First-principles data

When the reaction NiCl$_{2}$(g) + SiH$_{4}$(g) → Ni(s) + SiCl$_{2}$(g) + 2 H$_{2}$(g) is calculated with RPBE//rev-vdW-DF2 (remark: this method missed its lab check, putting depositions too far uphill), the reaction energy from total electronic energies is -1.04 eV, the Gibbs free energy of reaction at 200 °C and 1 bar partial pressure of each gas is -1.58 eV, the Gibbs free energy of reaction at 300 °C and 1 bar partial pressure of each gas is -1.67 eV and the Gibbs free energy of reaction at 400 °C and 1 bar partial pressure of each gas is -1.77 eV. We ran DLPNO-CCSD(T)/CBS//B3LYP-D4 plus ωB97M-V/SMD solvation on the reaction of H$_{2}$O with Zn(OH)(SH)(H$_{2}$O)$_{2}$ in water to give H$_{2}$S and Zn(OH)$_{2}$(H$_{2}$O)$_{2}$ (undissociated species, c = 1 mol/L, pure H2O as implicit solvent only) (remark: checked against only a few measurements) and found that its Gibbs free energy change for the reaction at 25 °C is 47.3 kJ/mol. When Na incorporated on the Mg sublattice in MgO (charge 0, spin 1/2, about Cs symmetry, nucleus: Na with 6 O at 2.17 to 2.23 Å, part of the defect, 2.23 Å from the atom with the most spin) is calculated with PBEsol on HSE06 geometries (remark: HSE06, which gave the structure, may spread the hole too far; its structure isn't quite that of the measured centre), the sodium-23 electric quadrupole coupling constant eQV_zz/h is 0.54 MHz and the Voronoi spin population of the atom is 0.002 electrons. We ran PBEsol on r²SCAN+rVV10 geometries on a free-standing (001) film of 6 cation layers cut from antipolar orthorhombic (Pbca) Hf0.5Zr0.5O2 (indexed on a 10.0 × 5.2 × 5.1 Å cell, Hf and Zr in alternate planes, bare, doped with 1 La for Hf and 1 interstitial H per 53 Å² cell, dopants in the second cation layer) (remark: not checked against measurements) and found that its solution energy relative to hexagonal La$_{2}$O$_{3}$, H$_{2}$O and monoclinic HfO$_{2}$ is -0.721 eV per La and its ΔE$_{vac}$(doped) − ΔE$_{vac}$(undoped) with ΔE$_{vac}$ taken as dopant-side face minus far face is -0.04 eV. When an In atom (bonded to 5 O and 1 H; to 5 O without the defect; 2.12 Å from the defect) at an O vacancy holding two H (charge 0; as two H on metals; the missing O was bonded to 3 Ga; nearest metals Ga at 1.6 Å, Ga at 2.1 Å, Ga at 2.4 Å, In at 3.3 Å and Ga at 3.4 Å) in indium gallium oxide (amorphous, 1 In per 1 Ga) is calculated with HSE06 on r²SCAN geometries (remark: such values missed their lab check, which had only other elements; a learned potential made the glass; includes a lasting rearrangement of the glass), the QCC C_Q for In-115 is -350 MHz. When the recoil ejection of Mo from the surface of N-modified Mo(100) (5.1 N nm⁻² added to the bare surface) (Mo pushed directly away from the surface along its normal, 9 Mo-Mo and 2 Mo-N bonds holding it, 0.44 Å beneath the uppermost atom, 0.79 nm² cell at 0 K) is calculated with r²SCAN molecular dynamics (remark: this method missed its lab check on differences between elements' cohesive energies), the E$_{th}$ for recoil ejection is 7.39 eV and the ratio of threshold recoil energy to frozen-atom removal energy is 0.97. We ran LAK on r²SCAN geometries on heavily doped GaSb (F-43m) with 3.12% substitution of Sb by Se ([Se] = 5.5×10²⁰ cm⁻³) (neutral dopant repeated periodically, cell clamped at the dopant-free r2SCAN+rVV10 lattice, SO coupling ignored) (remark: not checked against measurements; the mass is rough, as the band is strongly mixed) and found that its Fermi-surface band velocity as a fraction of the undoped band's, corrected for folding by the dopant superlattice is 0.88. When Cu at the Σ3 (111)[1-10] symmetric tilt grain boundary in bcc Ta (one solute atom per 0.76 nm²) is calculated with RPBE (remark: only its sign in r2SCAN was checked against measurements), the change in ideal work of separation per segregant atom, Rice-Wang thermodynamic model, segregant at its most favourable site on either fracture surface (negative if embrittling) is -0.15 eV. We ran HSE06 on nitrogen on the oxygen site with added hydrogen near the interface of a-Al$_{2}$O$_{3}$ on a-InGaZn$_{4}$O$_{7}$ (6.4 Å into the a-InGaZn$_{4}$O$_{7}$ from interface 1) (remark: one site in one model; a metastable level; the glass itself may hold the carrier; includes a wider rearrangement of the stack; this method missed its lab check) and found that its defect level (+5/+4) above E$_{V}$ of a-InGaZn$_{4}$O$_{7}$ is 1.59 eV. We ran RPBE ΔSCF on r²SCAN+rVV10 geometries on a surface Ta atom (bonded to 3 N, and to O of the adsorbate; level with the adsorbate-free surface's top heavy atom; one of 3 alike) beside reacted iPrOH (split into C3H7O (on Ta) and H (on Ta)) on bare θ-TaN(0001), ending in Ta (adsorbed at a surface density of 1.12 × 10¹⁴ per cm²) (remark: its lab check passed, but had no case like this; the surface is metastable, as it has a lower form; its calibration, in a metal, may not carry over; other products may be lower) and found that its Ta 4f7/2 binding energy (referenced to the Fermi level, calibrated to one measured line) is 22.85 eV. We ran ωB97X-D3(BJ) on the product complex of the gas-phase ligand exchange HfF4 + SiH2I2 → HfF3I + SiH2FI (singlet) and found that its r_Si–F (bond formed during the reaction) is 1.65 angstrom and its silicon-fluorine bond order from Mayer analysis for the bond that the reaction forms is 0.88. We ran G0W0@ωB97X-D3(BJ)//ωB97X-D3(BJ) on gaseous ZnMe(NMe2) (name: (dimethylamido)(methyl)zinc) (remark: not checked against measurements) and found that its negative of the energy of occupied level 8 relative to vacuum, counted from the highest, degenerate levels grouped is 15.0 eV, its negative of the energy of occupied level 9 relative to vacuum, counted from the highest, degenerate levels grouped is 15.3 eV, its negative of the energy of occupied level 10 relative to vacuum, counted from the highest, degenerate levels grouped is 16.7 eV, its negative of the energy of occupied level 11 relative to vacuum, counted from the highest, degenerate levels grouped is 16.7 eV, its negative of the energy of occupied level 12 relative to vacuum, counted from the highest, degenerate levels grouped is 16.7 eV and its negative of the energy of occupied level 13 relative to vacuum, counted from the highest, degenerate levels grouped is 19.9 eV. We ran PBEsol on the band of the C-C stretch of CH3 bonded to C (one mode per cell) at the reacting site after the step Hf-O-H* + ZnEt2 → Hf-O-ZnEt* + C2H6 (earlier: HfCl4 binds at O-H and loses Cl as HCl, then H2O replaces the grafted group's Cl with OH, releasing HCl (three times)) on hydroxylated (101) face of α-cristobalite SiO$_{2}$ with 4.9 OH nm⁻² present as single silanols (A$_{cell}$ = 1.6 nm²) (remark: another conformer than in r2SCAN+rVV10; the product may have lower forms) and found that its average interatomic distance in the bonds that stretch is 1.528 angstrom. We ran harmonic transition-state theory on RPBE//rev-vdW-DF2 on the splitting of surface-bound SiH$_{2}$I$_{2}$ into adsorbed SiHI$_{2}$ and one hydrogen adatom on the silicon-terminated (10$\bar{1}$2) face of TaSi$_{2}$ precovered with 6.5 iodine atoms per square nanometer (lateral cell area: 1.53 nm²) (remark: the barrier may be far too high, as the path may not begin at the reactant's lowest pose; the surface itself rearranges; the search may have missed a lower arrangement of the layer; a lower path, on which other bonds change too, may exist; any barrier to entering the layer is left out) and found that its log10 of the unblocked reaction probability per gas-surface encounter at 300 °C (no blocking by the layer) is -35.3. We ran r²SCAN on Si in No. 194 (hexagonal-diamond structure, in tension along [2-1-10], other stresses relaxed) and found that its stored elastic energy at 26.2% elongation is 465.2 meV atom⁻¹. We ran ωB97X-D3(BJ) on gaseous Cu(Si(CH2)(CH3)2(CHCH2))(hfac) (hfac: hexafluoroacetylacetonate) and found that its μ$_{tot}$ is 3.84 D.